Computed values

interstitial O near the interface of amorphous HfO2 on amorphous In2O3, 3.0 Å into the amorphous HfO2 from interface 2, bonded to 3 Hf + 1 O at charge 0, bonded to 3 Hf at charge -2
functional: HSE06
remark: one site in one model; this method missed its lab check
isotropic O-17 hyperfine coupling of the atom with the most spin (charge state -1): -68.2 MHz